Simulation summary

The band of the O-H stretch of hydrogen-bonded OH bonded to Hf and Si (one mode per cell) at the reacting site before the step O-HfCl3* + H2 → O-HfHCl2* + HCl (earlier: HfCl4 binds at O-H and loses Cl as HCl) on α-cristobalite SiO2(101) with 4.9 single silanols per nm² (1.6 nm² cell) was studied in HSE06-D3(BJ), where its bond length averaged over the stretching bonds equals 0.971 angstrom.